Calculated properties

We ran DFT (r2SCAN) on the S-N pair (S_O–N_O) in beta-Ga2O3 in C2/m (charge +1, on the O site with 3 Ga at 1.84 to 1.94 Å, atom: N with 1 S at 1.73 Å and 3 Ga at 1.96 to 2.06 Å, part of the defect) and found that its ground-state Bader charge of N is -1.35 e.

When interstitial H in amorphous In-La oxide (In:La = 5:1) (mean over 5 sites with 2 In around the site, Fermi level at the conduction band minimum, against ½H2) is calculated with hybrid DFT (HSE06) (remark: a learned potential made the glass; not checked against measurements), the E_form at charge -1 (only hydride sites included at charge -1) is 1.22 eV.

We ran r2SCAN ΔSCF on r2SCAN+rVV10 geometries on a surface W atom (bonded to 10 W, and to F of the adsorbate; 0.1 Å above the adsorbate-free surface's top heavy atom; one of 7 alike) beside the adsorbed product of the step WF5* → WF4* + F* (earlier: WF6 dissociates at its bond to F) on adsorbate-free W(110) (areal coverage of 0.88 per square nanometer) (remark: its lab check passed, but had no case like this; the product may have lower forms) and found that its binding energy of the W 4f7/2 photoemission line (zero at the Fermi level, calibrated using one measured line) is 31.45 eV, its W 4f7/2 binding energy shift relative to the substrate peak is 0.06 eV, its ΔBE_initial(W 4f7/2) vs. substrate peak is 0.23 eV and its final-state (screening) contribution to the W 4f7/2 binding energy shift from the substrate line is -0.17 eV.

When the band of the bend of NH bonded to Al and Hf (mixed with the Al-N stretch of NH2 bonded to Al; the lower in wavenumber of 2 such; one mode per cell) at the reacting site after the step N-H* + HfCl4 → N-HfCl3* + HCl on AlN(10-10) with all Al on-top sites singly occupied by NH2 and all N on-top sites by H (cell covering 0.9 square nanometres) is calculated with DFT (PBEsol) (remark: the product may have lower forms), the harm. freq. is 806 cm-1.

When an O atom (bonded to 2 In and 1 Ga; 3.13 Å from the defect) at interstitial H (charge -1; as H on metal; nearest metals In at 1.7 Å, In at 2.1 Å, In at 2.9 Å, Ga at 3.0 Å and In at 3.6 Å) in amorphous InGaO_x (In/Ga = 3/1) is calculated with DFT (r2SCAN) (remark: such values missed their lab check; a learned potential made the glass; usually not the lowest form at this charge; includes a lasting rearrangement of the glass), the ¹⁷O C_Q is 3.59 MHz and the electric-field-gradient (EFG) asymmetry η is 0.07.

When dissolved Ge in Mo3Si in Pm-3n (rich limits from the elemental reference phases or the onset of spontaneous vacancy formation, neglecting secondary compound phases) is calculated with PBEsol on r2SCAN geometries (remark: not checked against measurements; this route is in doubt), the activation energy for interstitial diffusion at equilibrium under Mo-rich conditions, referenced to the most stable site is 8.26 eV and the activation energy for interstitial diffusion at equilibrium under Si-rich conditions, referenced to the most stable site is 6.78 eV.

When Cr replacing La (Cr_La) in A-type La2O3 (overall spin moment 0 μB when the defect charge is +3, 1 μB when it is +2) is calculated with DFT (r2SCAN) (remark: this method missed its lab check), the triple donor level (+3/+2) above Ev is 0.73 eV and the triple donor level (+3/+2) below Ec is 3.49 eV.

We ran DFT (r2SCAN) on InAlP2 in the P-4m2 structure with 3.12% substitution of Al by Cd (3.4×10²⁰ cm⁻³) (atomically ordered alloy, neutral dopants on a regular lattice, r2SCAN cell of the dopant-free crystal, SOC off) (remark: not checked against measurements) and found that its valence-band shift ΔEv relative to the undoped crystal, aligned at the host cores is 0.059 eV, its Bloch spectral weight of the VB edge is 90 %, its proportion of the VBM wavefunction residing on Cd is 1.9 %, its CBM shift upon doping, with host-core alignment is 0.027 eV, its spectral weight retained by the conduction band edge is 98 % and its atom-projected weight of Cd at the conduction band edge EC is 0.4 %.

We ran DFT (r2SCAN) on In-doped MgZnO2 (Pmc2₁), 12.5% In_Zn, 2.6×10²¹ cm⁻³ (atomically ordered alloy, neutral dopants on a regular lattice, r2SCAN cell of the dopant-free crystal, SOC off) (remark: the same calculation in HSE06 missed its lab check) and found that its theoretical doping-induced band gap change between the host-like band edges is -0.296 eV.

We ran DFT (r2SCAN) on F-43m InSb containing 9.0×10²⁰ cm⁻³ of S_Sb defects (6.25% of Sb sites) (periodic doping, neutral charge state, lattice vectors held at pristine r2SCAN+rVV10 values, SOC off) (remark: the same calculation in HSE06 missed its lab check; the Fermi level is uncertain; the doped cell's gap is inverted; the sampled k-points may miss some valleys) and found that its Fermi level position above the VBM is 1.051 eV and its increase in the optical gap ΔEg,opt is 1.019 eV.

We ran r2SCAN on HSE06 geometries on Pd replacing Si (Pd_Si) in β-Si3N4 (charge -1, spin 3/2, about Cs symmetry, nucleus: N with 2 Si at 1.66 to 1.67 Å and 1 Pd at 2.01 Å, 2.01 Å from the atom with the most spin, mean of 2 alike) (remark: the ground state is unsure; in a test radical the isotropic part was over 25% off the all-electron value) and found that its isotropic part of the nitrogen-14 hyperfine tensor is 11.7 MHz and its axial part b of the ¹⁴N hyperfine interaction (A∥ = a_iso + 2b) is 3.19 MHz.

We ran DFT (r2SCAN) on the Si-C pair (Si_Hf–C_O) in ordered Hf0.5Zr0.5O2 in Pc (polar orthorhombic phase, Hf and Zr in alternate (001) planes, charge +2, at a 4-fold site of O, C1 symmetry, local vibrational mode: the 3rd highest of 3, shared by the defect's Si and C) (remark: its lab check passed, but had no case like this; may lie within the host's longitudinal optical band) and found that its harm. freq. is 816 cm-1, its harmonic frequency with ¹³C substituted for ¹²C at the defect C atom is 801 cm-1, its harmonic vibrational frequency with silicon-30 substituted for the defect's silicon-28 atom is 813 cm-1 and its harmonic frequency ω with an O atom 1.44 Å away from the defect's C labeled as ¹⁸O instead of ¹⁶O is 803 cm-1.

We ran r2SCAN with semicore states on an O atom (bonded to 2 In and 1 Zn at 1.97 to 2.13 Å) in amorphous multicomponent oxide with In, Ga and Zn cations in a mole ratio of 4:1:1 (pristine structure from quench run 7) (remark: such values missed their lab check; a learned potential made the glass) and found that its ¹⁷O C_Q is 5.34 MHz.

When vanadium replacing Ba in tetragonal perovskite BaTiO3 is calculated with r2SCAN with HSE06 band edges (remark: the perfect host is probably unstable at 0 K; such peaks were too low in GaN; this method missed its lab check on levels), the PL peak position for radiative hole capture by the +1 charge state is 0.89 eV.

When the reaction HF(g) → HF(surface, split or whole) on slab of GaN(0001) passivated with OH on ¾ of its uppermost Ga atoms and H2O on the remaining ¼, at an added HF coverage of 1.9 per nm² (simulation cell with a 1.05 nm² cross-section parallel to the surface) is calculated with rev-vdW-DF2//r2SCAN+rVV10 (remark: not checked against measurements; a rebuilt layer, which a real surface needn't reach; the polar slab has an unscreened field; the starting surface has a lower form), the average reaction energy from zero to this coverage is -1.41 eV.

We ran HISS on Sc replacing Sn (Sc_Sn) in rutile SnO2 (overall spin moment 2 μB when the defect charge is +1, 1 μB when it is 0) (remark: such values missed their lab check) and found that its 0 K emission peak width (FWHM) for capture of a CBM electron by the +1 charge state is 0.56 eV.